Crystal	System	Theory	Remark	Lowest-formation-energy charge state with the Fermi level at the valence band edge of amorphous In3GaZn2O8 [e]	Stable charge state at the CBM of amorphous In3GaZn2O8 [e]
Mg on In's site with added H near the interface of amorphous Al2O3 on amorphous In3GaZn2O8	2.4 Å into the amorphous In3GaZn2O8 from interface 1	HISS	one site in one model; shallow levels aren't counted	2	0.00
missing O atom with H added, near the boundary of amorphous HfO2 on amorphous In3GaZn2O8	6.4 Å from interface 1 on the amorphous In3GaZn2O8 side	TASK	one site in one model; shallow levels aren't counted; the passivant doesn't stay bonded at the defect; a nearby site is lower; a lower state of another sort isn't counted	3	1